Ga1 S3 Sb1 (Pnma), free holes; HSE06 + SOC; S (600 K, doping 1e+18 cm⁻³) 738 uV/K; S (600 K, doping 1e+19 cm⁻³) 540 uV/K; S (600 K, doping 1e+20 cm⁻³) 342 uV/K; S (600 K, doping 1e+21 cm⁻³) 147 uV/K
C2 Ca1 Co1 O6 (R-3), at 300 K; r2SCAN+U; phonon frequency below which 50% of the heat is carried for a grain size of 100 nm 96 1/cm; phonon frequency below which 90% of the heat is carried for a grain size of 100 nm 217 1/cm